- AgCu3Ta4O12 (Im-3): r2SCAN shifted to the HSE06 gap RI (long-wavelength limit) 2.78, optical permittivity ε<sub>opt</sub> 7.71, 589 nm refractive index 2.63, threshold energy for direct absorption of 1 per micrometer 1.33 eV, calculated energy difference ΔE (absorption onset minus band gap) 0.08 eV, threshold energy for direct absorption of 10 per micrometer 1.59 eV
- Na<sub>2</sub>DyMoO<sub>4</sub>(PO<sub>4</sub>) (Ibca, orthorhombic): r2SCAN shifted to the HSE06 gap RI (long-wavelength limit) 1.74, optical permittivity ε<sub>opt</sub> 3.02, 589 nm refractive index 1.76, static electronic birefringence 0.045, Δn at 589 nm 0.048, Abbe's number 39
- KPtPaSe3 (Cmcm): r2SCAN+rVV10 shifted to the HSE06 gap RI (long-wavelength limit) 2.96, optical permittivity ε<sub>opt</sub> 8.79, 589 nm refractive index 3.93, static electronic birefringence 0.643, Δn at 589 nm 2.139, threshold energy for direct absorption of 1 per micrometer 1.54 eV
- Ba<sub>2</sub>MoF<sub>8</sub> (C2/m, monoclinic): r2SCAN+U shifted to the HSE06 gap RI (long-wavelength limit) 1.54, optical permittivity ε<sub>opt</sub> 2.37, 589 nm refractive index 1.55, static electronic birefringence 0.052, Δn at 589 nm 0.058, threshold energy for direct absorption of 1 per micrometer 4.86 eV
- ZnGa4As4S (R3m): r2SCAN shifted to the HSE06 gap RI (long-wavelength limit) 3.07, optical permittivity ε<sub>opt</sub> 9.43, 589 nm refractive index 3.48, static electronic birefringence 0.048, Δn at 589 nm 0.007, threshold energy for direct absorption of 1 per micrometer 1.55 eV
- NaMgAsO4 (I-4): r2SCAN shifted to the HSE06 gap RI (long-wavelength limit) 1.54, optical permittivity ε<sub>opt</sub> 2.38, 589 nm refractive index 1.56, static electronic birefringence 0.005, Δn at 589 nm 0.005, Abbe's number 55
- NaFe<sub>2</sub>Cl<sub>8</sub> (C2/m, monoclinic): r2SCAN+U+rVV10 shifted to the HSE06 gap RI (long-wavelength limit) 1.93, optical permittivity ε<sub>opt</sub> 3.72, 589 nm refractive index 1.80, static electronic birefringence 0.464, Δn at 589 nm 0.535, threshold energy for direct absorption of 1 per micrometer 1.84 eV
- PbMgBr<sub>4</sub> (P2/m, monoclinic): r2SCAN+rVV10 shifted to the HSE06 gap RI (long-wavelength limit) 2.05, optical permittivity ε<sub>opt</sub> 4.19, 589 nm refractive index 2.12, static electronic birefringence 0.136, Δn at 589 nm 0.156, Abbe's number 20
- K<sub>6</sub>I<sub>5</sub>Br (C2/m, monoclinic): r2SCAN+rVV10 shifted to the HSE06 gap RI (long-wavelength limit) 1.71, optical permittivity ε<sub>opt</sub> 2.92, 589 nm refractive index 1.74, static electronic birefringence 0.000, Δn at 589 nm 0.000, Abbe's number 28
- RbCrI3 (C2/c): r2SCAN+U+rVV10 shifted to the HSE06 gap RI (long-wavelength limit) 1.97, optical permittivity ε<sub>opt</sub> 3.88, 589 nm refractive index 2.06, static electronic birefringence 0.084, Δn at 589 nm 0.122, threshold energy for direct absorption of 1 per micrometer 2.42 eV
- RaTl<sub>2</sub>Po<sub>2</sub> (R-3m, rhombohedral): r2SCAN+rVV10 shifted to the HSE06 gap RI (long-wavelength limit) 3.22, optical permittivity ε<sub>opt</sub> 10.4, 589 nm refractive index 4.31, static electronic birefringence 0.281, Δn at 589 nm 0.665, threshold energy for direct absorption of 1 per micrometer 2.01 eV
- C20H26N4NiO8 (P-1): r2SCAN+rVV10 shifted to the HSE06 gap RI (long-wavelength limit) 1.77, optical permittivity ε<sub>opt</sub> 3.13, 589 nm refractive index 1.82, static electronic birefringence 0.468, Δn at 589 nm 0.541, Abbe's number 20
- Ge8Te7Se (R3m): r2SCAN+rVV10 shifted to the HSE06 gap RI (long-wavelength limit) 5.69, optical permittivity ε<sub>opt</sub> 32.4, 589 nm refractive index 5.76, static electronic birefringence 0.497, Δn at 589 nm 0.620, threshold energy for direct absorption of 1 per micrometer 0.92 eV
- Cs₄AsBr (C2/c): r2SCAN+rVV10 shifted to the HSE06 gap RI (long-wavelength limit) 2.55, optical permittivity ε<sub>opt</sub> 6.51, 589 nm refractive index 1.91, static electronic birefringence 0.353, Δn at 589 nm 1.034, threshold energy for direct absorption of 1 per micrometer 0.69 eV
- AgWSbO<sub>6</sub> (P-31c, trigonal): r2SCAN shifted to the HSE06 gap RI (long-wavelength limit) 2.20, optical permittivity ε<sub>opt</sub> 4.84, 589 nm refractive index 2.37, static electronic birefringence 0.128, Δn at 589 nm 0.204, threshold energy for direct absorption of 1 per micrometer 2.23 eV
- Tl<sub>6</sub>CoCl<sub>8</sub> (R-3m, rhombohedral): r2SCAN+U+rVV10 shifted to the HSE06 gap RI (long-wavelength limit) 1.98, optical permittivity ε<sub>opt</sub> 3.93, 589 nm refractive index 2.06, Abbe's number 17, threshold energy for direct absorption of 1 per micrometer 3.37 eV, calculated energy difference ΔE (absorption onset minus band gap) 0.20 eV
- NdHoH2Cl4 (P-6m2): r2SCAN+rVV10 shifted to the HSE06 gap RI (long-wavelength limit) 1.96, optical permittivity ε<sub>opt</sub> 3.84, 589 nm refractive index 2.00, static electronic birefringence 0.131, Δn at 589 nm 0.147, Abbe's number 31
- C<sub>12</sub>H<sub>18</sub>Cl<sub>4</sub>N<sub>2</sub> (P-1, triclinic): r2SCAN+rVV10 shifted to the HSE06 gap RI (long-wavelength limit) 1.68, optical permittivity ε<sub>opt</sub> 2.82, 589 nm refractive index 1.70, static electronic birefringence 0.116, Δn at 589 nm 0.127, Abbe's number 39
- CsUCl6 (R-3m): r2SCAN+U shifted to the HSE06 gap RI (long-wavelength limit) 1.72, optical permittivity ε<sub>opt</sub> 2.97, 589 nm refractive index 1.77, static electronic birefringence 0.002, Δn at 589 nm 0.003, Abbe's number 21
- C<sub>2</sub>H<sub>8</sub>Co<sub>2</sub>O<sub>8</sub>P<sub>2</sub> (P2<sub>1</sub>/c, monoclinic): r2SCAN+rVV10 shifted to the HSE06 gap RI (long-wavelength limit) 1.61, optical permittivity ε<sub>opt</sub> 2.61, 589 nm refractive index 1.63, static electronic birefringence 0.029, Δn at 589 nm 0.030, Abbe's number 75
- Rb<sub>2</sub>V<sub>4</sub>O<sub>9</sub> (P4<sub>2</sub>/m, tetragonal): r2SCAN+U shifted to the HSE06 gap RI (long-wavelength limit) 1.85, optical permittivity ε<sub>opt</sub> 3.43, 589 nm refractive index 1.89, static electronic birefringence 0.144, Δn at 589 nm 0.147, Abbe's number 28
- Na<sub>3</sub>Tl<sub>2</sub>AcO<sub>6</sub> (C2/m, monoclinic): r2SCAN shifted to the HSE06 gap RI (long-wavelength limit) 2.08, optical permittivity ε<sub>opt</sub> 4.34, 589 nm refractive index 2.23, static electronic birefringence 0.112, Δn at 589 nm 0.136, threshold energy for direct absorption of 1 per micrometer 2.42 eV
- NbHTeSe (R3m, rhombohedral): r2SCAN+rVV10 shifted to the HSE06 gap RI (long-wavelength limit) 3.47, optical permittivity ε<sub>opt</sub> 12.0, 589 nm refractive index 4.15, static electronic birefringence 0.364, Δn at 589 nm 0.592, threshold energy for direct absorption of 1 per micrometer 2.17 eV
- C<sub>12</sub>H<sub>19</sub>N<sub>3</sub>O<sub>3</sub> (P2<sub>1</sub>, monoclinic): r2SCAN+rVV10 shifted to the HSE06 gap RI (long-wavelength limit) 1.65, optical permittivity ε<sub>opt</sub> 2.71, 589 nm refractive index 1.67, static electronic birefringence 0.127, Δn at 589 nm 0.138, Abbe's number 36